DFT results

PBE gives In2Ga2N3As (space group Pm) a lattice constant a of 5.862 angstrom, a cell parameter along the b axis of 3.582 angstrom and a c lattice constant of 6.288 angstrom.

PBE gives a neutral Li interstitial in SnGe (space group F-43m) (32-atom cell, Ge-rich) an E_f of -0.23 eV.